Computed values

| Crystal | Space group | Functional | Remark | Energy of mixing ΔE_mix (reference states: Cd₂SnSe₄ and Cd₂SnS₄, both in space group I4̄2m) [meV atom⁻¹] |
|---|---|---|---|---|
| Cd₄Sn₂SeS₇ | Pm | MS2 | doubtful: it includes the strain energy of another functional's geometry | 1.320 |
| Cd₄Sn₂Se₃S₅ | Pm | MS2 | doubtful: it includes the strain energy of another functional's geometry | 1.731 |